Compound  Space group  Case  Theory  Result
Li2NiIn  F-43m, cubic  +1.2% biaxial strain in the (111) plane  DFT (PBEsol)  density of states within about 0.2 eV of the Fermi level 0.467 states/eV per atom; mean Fermi velocity 6.757 10⁵ m/s; energy relative to the unstrained cell 1.628 meV/atom; mean in-plane stress, positive in tension 1.700 GPa
W3Ge2Si4  Cm, monoclinic  at 4 GPa  DFT (PBEsol)  density of states within about 0.2 eV of the Fermi level 0.114 states/eV per atom
RuCr2MoN4  Pmm2  -  DFT (PBEsol)  density of states within about 0.2 eV of the Fermi level 0.602 states/eV per atom
Ni2GeSi  P21  -  DFT-LDA  density of states within about 0.2 eV of the Fermi level 0.372 states/eV per atom